4H-silicon carbide [P6$_{3}$mc], gallium on the silicon site (Ga$_{Si}$), at the h site of Si, total magnetic moment 1 μ_B for q = 0 and 0 μ_B for q = -1
functional: HISS + one-dimensional multiphonon theory with HSE06 coupling
remark: the carrier changes its orbital on the way; from an extrapolated curve; near or past the s-wave limit, so it only shows fast capture; such values missed their lab check badly, and real capture can be far faster
direct multiphonon capture cross-section at 300 K (hole capture at charge -1): 4e-12 cm²

monoclinic HfO2 [P21/c], In on Hf's site, net spin 1 μB at charge 0 and 0 μB at charge -1
functional: r²SCAN + one-dimensional multiphonon theory with HSE06 coupling
remark: the same atoms are lower as another defect; depends on the cell's size; the host also self-traps holes; from an extrapolated curve; near or past the s-wave limit, so it only shows fast capture; such values missed their lab check badly, and real capture can be far faster
direct multiphonon capture cross-section at 300 K (hole capture at charge -1): 3.1e-14 cm²

β-Si3N4 [P63/m], P on Si's site next to interstitial H, net spin 0 μB at charge +2 and 1 μB at charge +1, in a metastable form at charge +1
functional: HSE06 + one-dimensional multiphonon theory
remark: one charge is never the lowest (negative U); the pair isn't bound at some charges; from an extrapolated curve; near or past the s-wave limit, so it only shows fast capture; such values missed their lab check badly, and real capture can be far faster
direct multiphonon capture cross-section at 300 K (electron capture at charge +2): 9.3e-13 cm²
direct multiphonon capture cross-section at 150 K (electron capture at charge +2): 1.6e-12 cm²
direct multiphonon capture cross-section at 450 K (electron capture at charge +2): 7.7e-13 cm²
direct multiphonon capture coefficient at 300 K (electron capture at charge +2): 1.3e-05 cm³/s
activation energy of the capture cross-section near 300 K (electron capture at charge +2): -0.02 eV

gallium nitride (GaN), copper on the gallium site (Cu$_{Ga}$), total magnetic moment 1 μB for q = -1 and 0 μB for q = -2
functional: DD-r²SCAN + one-dimensional multiphonon theory with HSE06 coupling
remark: other routes probably dominate; such values missed their lab check badly, and real capture can be far faster
direct multiphonon capture cross-section at 300 K (electron capture at charge -1): 5.2e-19 cm²

InGaZnO4 [P2/m], Rh on Ga's site, with its cations ordered, net spin 1 μB at charge +1 and 2 μB at charge 0
functional: DD-r²SCAN + one-dimensional multiphonon theory with HSE06 coupling
remark: such values missed their lab check badly, and real capture can be far faster
direct multiphonon capture cross-section at 300 K (electron capture at charge +1): 3e-16 cm²

β-gallium oxide, silver on the gallium site (Ag$_{Ga}$), on Ga bonded to 6 O at 2.00 Å on average, magnetization 2 μB per cell at charge 0 and 1 μB per cell at charge -1
functional: HISS + one-dimensional multiphonon theory with HSE06 coupling
remark: from an extrapolated curve; depends on where the coupling is taken; such values missed their lab check badly, and real capture can be far faster
direct multiphonon capture cross-section at 300 K (electron capture at charge 0): 2.3e-21 cm²

α-Al2O3 [R-3c], interstitial Ir, net spin 1 μB at charge 0 and 0 μB at charge -1, in a metastable form at charge 0
functional: HSE06 + one-dimensional multiphonon theory
remark: one charge is never the lowest (negative U); such values missed their lab check badly, and real capture can be far faster
direct multiphonon capture cross-section at 300 K (electron capture at charge 0): 2.7e-19 cm²
direct multiphonon capture cross-section at 150 K (electron capture at charge 0): 1.4e-19 cm²
direct multiphonon capture cross-section at 450 K (electron capture at charge 0): 6.8e-19 cm²
direct multiphonon capture coefficient at 300 K (electron capture at charge 0): 5.2e-12 cm³/s
activation energy of the capture cross-section near 300 K (electron capture at charge 0): 0.05 eV

diamond cubic Si [Fd-3m], Au on Si's site next to Sb on Si's site, net spin 1 μB at charge +1 and 2 μB at charge 0
functional: HSE06 + one-dimensional multiphonon theory
remark: the spin is unsure; from an extrapolated curve; such values missed their lab check badly, and real capture can be far faster
direct multiphonon capture cross-section at 300 K (hole capture at charge 0): 3.7e-15 cm²
direct multiphonon capture cross-section at 150 K (hole capture at charge 0): 1e-15 cm²
direct multiphonon capture cross-section at 450 K (hole capture at charge 0): 6.2e-15 cm²
direct multiphonon capture coefficient at 300 K (hole capture at charge 0): 5.8e-08 cm³/s
activation energy of the capture cross-section near 300 K (hole capture at charge 0): 0.04 eV

zinc-blende SiGe [F-43m], vacancy of Si, an ordered alloy, net spin 3 μB at charge -1 and 2 μB at charge -2
functional: DD-r²SCAN + one-dimensional multiphonon theory with HSE06 coupling
remark: the spin is unsure; the carrier changes its orbital on the way; from an extrapolated curve; other routes probably dominate; such values missed their lab check badly, and real capture can be far faster
direct multiphonon capture cross-section at 300 K (hole capture at charge -2): 2.6e-22 cm²

m-zirconia, rhodium on the zirconium site (Rh$_{Zr}$), total magnetic moment 1 μB for q = 0 and 0 μB for q = -1
functional: DD-r²SCAN + one-dimensional multiphonon theory with HSE06 coupling
remark: the host also self-traps holes; from an extrapolated curve; other routes probably dominate; such values missed their lab check badly, and real capture can be far faster
direct multiphonon capture cross-section at 300 K (hole capture at charge -1): 6.6e-20 cm²

zinc oxide (ZnO), zinc vacancy (V$_{Zn}$), total magnetic moment 3 μB for q = +1 and 2 μB for q = 0
functional: DD-r²SCAN + one-dimensional multiphonon theory with HSE06 coupling
remark: the carrier changes its orbital on the way; from an extrapolated curve; depends on where the coupling is taken; such values missed their lab check badly, and real capture can be far faster
direct multiphonon capture cross-section at 300 K (hole capture at charge 0): 9.3e-15 cm²